DFT (r2SCAN) run on L12 Ir3Ta (Pm-3m) finished: ωp = 5.45 eV, root mean square (RMS) electron velocity on the Fermi surface = 7.96 ×10⁵ m/s, resistivity–mean free path product (ρλ) = 13.8 ×10⁻¹⁶ Ω m²
r2SCAN shifted to the HSE06 gap+SOC run on SrBiCuS3 (P21/m) finished: theoretical absorption onset energy minus bandgap = 0.30 eV, direct optical absorption onset E_onset at 10 μm⁻¹ = 2.50 eV, absorption coefficient at 589 nm from direct transitions = 3.4 per μm, maximum theoretical PV efficiency for a 0.5-micrometer-thick absorber (direct absorption only) = 25.1 %
DFT (r2SCAN) run on Co2Te3 (R-3c) finished: magnetic moment per atom = 0.4 Bohr magnetons per atom
r2SCAN+rVV10 run on Na2PuSbSe4 (P2/m) finished: mean atoms-in-molecules (AIM) basin volume for Na = 9.6 Å3, mean atoms-in-molecules (AIM) basin volume for Pu = 21.5 Å3, mean atoms-in-molecules (AIM) basin volume for Sb = 22.1 Å3, mean atoms-in-molecules (AIM) basin volume for Se = 36.1 Å3
DFT (r2SCAN) run on NdZnSbO (P4/nmm) finished: n-type DOS effective mass = 0.31 m₀, electron effective density of states (Nc) at 300 K = 4.4e+18 per cm³, energy separation between the two lowest conduction bands = 0.97 eV, hole effective mass mp* = 0.34 m₀, hole DOS mass mdh = 2.6 m₀, VB effective density of states at 300 K = 1.1e+20 per cm³
r2SCAN+rVV10 run on In2MnBiS6 (P21/m) finished: second-order elastic constant C44 = 24.7 GPa, second-order elastic constant C55 = 13.3 GPa, second-order elastic constant C66 = 12.4 GPa, second-order elastic constant C15 = 6.0 GPa, second-order elastic constant C25 = -2.4 GPa, second-order elastic constant C35 = -5.2 GPa
hybrid DFT (HSE06) run on GeTe2 (Fdd2) finished: theoretical bandgap energy = 1.3 eV; vs experiment: GeTe2 (cubic): optical gap = 0.7 eV (film, annealed at 200 °C, crystallised, some Te-Te bonds, Tauc plot)
DFT (r2SCAN) run on Ti3GaN2 (P63/mmc) finished: bulk modulus = 196 GPa